DFT results

Q: What does r²SCAN+rVV10 give for Cs3Ge2Br5Cl2 (space group I4/mmm)?
A: The formation energy is -1.45 eV/atom.

Task: estimate the r2SCAN result for CoRuIr2 (space group P4/mmm).
Answer: formation energy 0.01 eV/atom

Q: What does r²SCAN+rVV10 give for Au2SnTe3 (space group P-3m1)?
A: The formation energy is -0.10 eV/atom.

Task: estimate the r2SCAN result for Zr6PdAl (space group I4/mmm).
Answer: formation energy -0.25 eV/atom